First-principles data

NbZr₄CN₄ in R3m / r²SCAN+D3(BJ) / electronic density of states near the Fermi level (within about 0.4 eV): 0.340 states/eV per atom
YGe2NbO8 in I-4m2, Bi substituting for Ge (site 1 of 2), 1 in 6 / PBE0 (remark: doubtful: the k-mesh, or the interpolation on it, may be too coarse) / calculated widest band gap in the vicinity of the Fermi level: 1.045 eV / cell spin magnetic moment: 0.500 μ_B / max. atomic spin moment m_s: 0.080 μ_B